DFT results

| crystal | space group | case | functional | remark | result |
|---|---|---|---|---|---|
| AgPd2Hf | P4/mmm, no. 123 | - | HSE | doubtful: it includes the strain energy of another functional's geometry | formation energy per atom -0.68 eV/atom |
| CeOBiS2(1 0 0) surface | P4/nmm, no. 129 | 4.0 Å film | GGA-PBEsol | - | magnetic moment per atom 0.14 μ_B/atom |